Simulation summary

We ran HSE06 on monoclinic ZrO2 (P21/c) (+2.25% shear strain between [100] and [010]) and found that its mean distance to the nearest neighbour is 2.081 Å, its shortest distance from Zr to its first shell of neighbours is 2.032 Å and its longest distance from Zr to its first shell of neighbours is 2.278 Å.
We ran HSE06 on Be$_2$CdS$_3$ (No. 9) (on the lattice of MgBe2S3) and found that its mean distance to the nearest neighbour is 2.143 Å and its mean distance from the Cd site to its 4 nearest neighbours is 2.482 Å.
We ran r²SCAN on Ti$_2$FeSi$_2$ (No. 71) (+3% shear strain between [001] and [010]) and found that its mean distance to the nearest neighbour is 2.370 Å, its shortest distance from Si to its first shell of neighbours is 2.234 Å and its longest distance from Si to its first shell of neighbours is 2.689 Å.
When Pb2MgSn2Se5 (R-3m) (on the lattice of Pb2MgSn2S5) is calculated with r²SCAN, the mean distance to the nearest neighbour is 2.855 Å and the mean distance from the Se site to its 6 nearest neighbours is 2.891 Å.
When Cd4Zn4Se7Te (Pmm2) (+1.5% shear strain between [001] and [100]) is calculated with HSE06, the mean distance to the nearest neighbour is 2.536 Å, the shortest distance from Te to its first shell of neighbours is 2.609 Å and the longest distance from Te to its first shell of neighbours is 2.780 Å.
We ran HSE06+D3 on C$_{16}$H$_4$Br$_4$N$_4$ (No. 2) (+3.6% biaxial strain in the (100) plane, other dimensions held) and found that its mean distance to the nearest neighbour is 1.339 Å, its shortest distance from Br to its first shell of neighbours is 1.874 Å and its longest distance from Br to its first shell of neighbours is 1.874 Å.
When Ni$_4$W (No. 87) (on the lattice of MnNi4) is calculated with GGA-PBEsol, the mean distance to the nearest neighbour is 2.454 Å and the mean distance from the W site to its 12 nearest neighbours is 2.484 Å.
When Sc2TeS (P4/mmm) (on the lattice of Sc2TeSe) is calculated with r²SCAN, the mean distance to the nearest neighbour is 2.850 Å and the mean distance from the S site to its 6 nearest neighbours is 2.851 Å.
When PtCo$_2$Fe$_5$ (No. 160) (on the lattice of Fe5Co2Ni) is calculated with r²SCAN, the mean distance to the nearest neighbour is 2.380 Å and the mean distance from the Pt site to its 8 nearest neighbours is 2.503 Å.
When AsTe (No. 225) (+1% uniaxial strain along [001], other dimensions held) is calculated with r²SCAN, the mean distance to the nearest neighbour is 2.952 Å, the shortest distance from As to its first shell of neighbours is 2.952 Å and the longest distance from As to its first shell of neighbours is 2.981 Å.
We ran r²SCAN on Nb5Ru (Cmmm) (+1.5% shear strain between [001] and [100]) and found that its mean distance to the nearest neighbour is 2.775 Å, its shortest distance from Nb to its first shell of neighbours is 2.759 Å and its longest distance from Nb to its first shell of neighbours is 3.340 Å.
We ran HSE06 on Rb2CaPbBr6 (rubidium calcium lead bromide) (Fm-3m, cubic) (using the Cs2CaPbBr6 cell parameters) and found that its mean distance to the nearest neighbour is 3.140 Å and its mean distance from the Rb site to its 12 nearest neighbours is 4.146 Å.
We ran HSE06 on Cd$_3$Be$_2$SSe$_4$ (No. 119) (+3% biaxial strain in the (001) plane, other dimensions held) and found that its mean distance to the nearest neighbour is 2.486 Å, its shortest distance from Se to its first shell of neighbours is 2.342 Å and its longest distance from Se to its first shell of neighbours is 2.659 Å.
When TiCs$_2$ClBr$_5$ (No. 107) (on the lattice of Cs2HfClBr5) is calculated with r²SCAN, the mean distance to the nearest neighbour is 2.782 Å and the mean distance from the Ti site to its 6 nearest neighbours is 2.499 Å.
When NiCo$_2$Fe$_5$ (No. 160) (+3.6% biaxial strain in the (0001) plane, other dimensions held) is calculated with r²SCAN, the mean distance to the nearest neighbour is 2.438 Å, the shortest distance from Ni to its first shell of neighbours is 2.462 Å and the longest distance from Ni to its first shell of neighbours is 2.542 Å.
We ran GGA-PBEsol on MgCd3Se3Te (Amm2) (on the lattice of MgZn3Se3Te) and found that its mean distance to the nearest neighbour is 2.519 Å and its mean distance from the Cd site to its 4 nearest neighbours is 2.580 Å.
We ran r²SCAN on Nb3In (Pm-3n) (+1.5% uniaxial strain along [110], other dimensions held) and found that its mean distance to the nearest neighbour is 2.735 Å, its shortest distance from In to its first shell of neighbours is 2.971 Å and its longest distance from In to its first shell of neighbours is 3.000 Å.
When OF$_2$ (No. 225) is calculated with r2SCAN+D3(BJ), the mean distance to the nearest neighbour is 2.109 Å, the lattice constant a is 4.870 Å and the shortest distance from O to another atom is 2.109 Å.
We ran r²SCAN on ordered Zr$_{1.5}$Ti$_{0.5}$NbGe$_2$ (No. 38) (+2.25% shear strain between [001] and [010]) and found that its mean distance to the nearest neighbour is 2.630 Å, its shortest distance from Zr to its first shell of neighbours is 2.706 Å and its longest distance from Zr to its first shell of neighbours is 2.870 Å.
We ran HSE06 on KNaCdSnS4 (I-4) (+1.5% shear strain between [100] and [001]) and found that its mean distance to the nearest neighbour is 2.562 Å, its shortest distance from Na to its first shell of neighbours is 2.796 Å and its longest distance from Na to its first shell of neighbours is 2.804 Å.
When CrCo$_2$ZnO$_6$ (No. 146) (on the lattice of ZnMn2CrO6) is calculated with GGA-PBEsol, the mean distance to the nearest neighbour is 1.923 Å and the mean distance from the Co site to its 6 nearest neighbours is 1.956 Å.
We ran r²SCAN on Nb$_3$HfC$_2$P$_2$ (No. 156) (on the lattice of TiNb3C2P2) and found that its mean distance to the nearest neighbour is 2.298 Å and its mean distance from the Hf site to its 3 nearest neighbours is 2.242 Å.
We ran r²SCAN on NiHf$_2$Si$_2$ (No. 12) (+2.4% biaxial strain in the (001) plane, other dimensions held) and found that its mean distance to the nearest neighbour is 2.487 Å, its shortest distance from Ni to its first shell of neighbours is 2.299 Å and its longest distance from Ni to its first shell of neighbours is 2.409 Å.
We ran HSE06 on LiAgCrO4 (I-4) (+3.6% uniaxial strain along [001], other dimensions held) and found that its mean distance to the nearest neighbour is 1.796 Å, its shortest distance from O to its first shell of neighbours is 1.638 Å and its longest distance from O to its first shell of neighbours is 1.638 Å.